First-principles data

cubic O3PrV (Pm-3m)
functional: PBEsol+U
remark: doubtful: the cell isn't fully relaxed
magnetic moment: 0.5 μB per atom